With PBEsol, we obtain for CsKTe [P4$_{2}$/mmc] an electron band mass of 0.31 m_0.

Calculations on SnGe4SSe4 [R3m] (-2% uniaxial strain along [0001]) with HSE06 yield a theoretical bandgap of 0.61 eV.

Calculations on K$_{2}$LiAgThO$_{4}$ [Cm] with mTASK yield a theoretical lowest direct band-gap energy E$_{dir}$ of 4.688 eV.

With r2SCAN, we obtain for Hg$_{8}$S$_{3}$SeTe$_{4}$ [P3m1] a formation energy of -0.17 eV/atom.

With HISS, we obtain for MoSbBi [I4/mmm] (+1.5% biaxial strain in the (001) plane) (remark: doubtful) a DOS near E$_{F}$ (about ±0.2 eV) of 0.432 states/eV per atom.

Calculations on Sc$_{3}$GaO [Pm-3m] with PBEsol yield a compression modulus of 115 GPa.

With PET-OMat-S (machine-learned potential), we obtain for LaYCuZn [F-43m] a lowest optical phonon frequency at Γ (imaginary shown as negative) of 74.60 cm^-1.

With PET-OMat-S (machine-learned potential), we obtain for MgHgZn$_{2}$Te$_{4}$ [R3m] a lowest optical phonon frequency at Γ (imaginary shown as negative) of 23.17 cm^-1, a mean κ$_{lat}$ (T = 300 K) of 2.008 W/m-K, a lattice thermal conductivity perpendicular to the c axis at room temperature of 2.528 W/m-K, a lattice thermal conductivity in the c direction at room temperature of 0.967 W/m-K and a κ$_{l}$,avg (300 K, no isotope scattering) of 2.044 W/m-K.

Calculations on LaAgTe$_{2}$ [P-42$_{1}$m] (lattice parameters set to TbAgTe$_{2}$ values) with MACE-MPA-0+D3(BJ) (machine-learned potential) yield a maximum zone-centre vibrational frequency of the computational cell of 196.1 cm^-1.

With r2SCAN, we obtain for ScNb$_{4}$Cu [P4/mmm] a ρ of 7.495 g/cm3, an average nearest-neighbor distance ⟨d$_{NN}$⟩ of 2.772 angstrom, a unit-cell edge length a of 2.777 angstrom, a c-axis length of 13.79 angstrom and a mean first-shell distance ⟨R⟩ for the Nb site of 2.993 angstrom.

Calculations on AlB2-type MnB2 [P6/mmm] (+3.38% shear strain between [0001] and [11-20]) with SevenNet-l3i5 (machine-learned potential) yield a maximum zone-centre vibrational frequency of the computational cell of 895.1 cm^-1, a strain energy of 1.225 meV per atom and a shear stress component of 1.552 GPa.

Calculations on In$_{2}$Se (diindium selenide) [P-3m1] (under biaxial strain of -1% in the (11-20) plane) with r2SCAN yield a DOS near E$_{F}$ (about ±0.2 eV) of 0.290 states/eV per atom, a mean Fermi velocity ⟨v$_{F}$⟩ of 8.474 10⁵ m/s, a strain energy of 1.127 meV per atom and an average in-plane stress (tensile positive) of -0.672 GPa.

Calculations on Y$_{2}$AgAl$_{7}$ [P-4m2] with r2SCAN yield an electron-phonon resistivity at 300 K of 44.5 uOhm cm.

Calculations on MgMnNi2C [P4/mmm] with PET-OMat-S (machine-learned potential) (remark: not the ground state) yield a compression modulus of 155 GPa.

With mBEEF, we obtain for Ta$_{3}$In [P4/mmm] (under biaxial strain of -1.2% in the (100) plane) an atomic volume of 18.0 Å³ per atom.

With PBEsol, we obtain for PbZrO$_{3}$ (lead zirconium oxide) [P2$_{1}$/m] (remark: without LO-TO splitting) a highest Γ-point phonon frequency of 640 cm^-1.

Calculations on KRbSiF$_{2}$Cl$_{4}$ [Cm] with PBEsol yield a direction-averaged optical dielectric constant of 2.479 and an orientationally averaged refractive index in the long-wavelength limit of 1.574.

Calculations on MgCd$_{2}$ZnTe$_{4}$ [Cm] with HSE06 yield a formation energy of -0.70 eV/atom.

Calculations on Mg$_{2}$SeTe [P3m1] with LAK yield an atomic volume of 30.4 Å³ per atom.

With AM05, we obtain for Al$_{3}$GaC$_{2}$O$_{2}$ [Fmm2] (uniaxial [010] strain of +1.6%, laterally clamped) a theoretical lowest direct band-gap energy E$_{dir}$ of 1.215 eV.

With mBEEF, we obtain for BaGaPO [P3m1] a formation energy of -1.73 eV/atom.

With HSE06+D3(BJ), we obtain for As$_{2}$SSe$_{2}$ [C2/m] an electron band mass of 0.16 m_0.

With rVV10, we obtain for Hf$_{3}$S$_{2}$Se$_{3}$Te [P3m1] a DOS near E$_{F}$ (about ±0.2 eV) of 0.209 states/eV per atom.

With HSE06, we obtain for YZn$_{2}$Al$_{2}$ [Fmmm] an atomic volume of 18.5 Å³ per atom.